When the Au-Pb-Bi compound AuPbBi (F-43m) is calculated with PBEsol, the average volume per atom is 28 A^3/atom.